Calculated properties

With optB86b-vdW, we obtain for an atomically thin sheet of Al8 S3 Se1 Te4 (remark: doubtful: it includes the strain energy of another functional's geometry) an energy of mixing from Al2TeSe and Al2TeS as such sheets of -0.616 meV/atom.